Calculated properties

When tetragonal ordered BeCd₀.₅Hg₀.₅Te₂ [I4̄, no. 82] is calculated with PBEsol, the elastic Debye temperature is 214.6 K.

We ran PBEsol on monoclinic Ba₂LaTaO₆ [C2/m, no. 12] and found that its elastic Debye temperature is 330.5 K.

When Ba2Bi2O2S3 [C2/m] is calculated with PBEsol, the elastic Debye temperature is 229.6 K.

When tetragonal BeMgSi₂As₄ [I4̄2m, no. 121] is calculated with BEEF-vdW, the elastic Debye temperature is 388.8 K.

When monoclinic BaC₂ [C2/c, no. 15] is calculated with PBEsol, the elastic Debye temperature is 171.5 K.

When SrPtGa [P-6m2] is calculated with PBEsol, the elastic Debye temperature is 171.9 K.

When trigonal Mg₂GeO₄ [P3̄m1, no. 164] is calculated with PBEsol, the elastic Debye temperature is 590.7 K.

When BaCuIn [P-6m2] is calculated with LDA, the elastic Debye temperature is 161.5 K.

When orthorhombic ordered GaP₀.₂₅As₀.₂₅Sb₀.₅ [Pmm2, no. 25] is calculated with SevenNet-0+D3(BJ) (machine-learned potential), the elastic Debye temperature is 214.8 K.

We ran PBEsol on LaNbSe4 [P2/c] and found that its elastic Debye temperature is 198.6 K.

When hexagonal HfAg₂ [P6/mmm, no. 191] is calculated with HISS, the elastic Debye temperature is 244.6 K.

When tetragonal SrMg₂NSb [P4/mmm, no. 123] is calculated with PBEsol, the elastic Debye temperature is 399.3 K.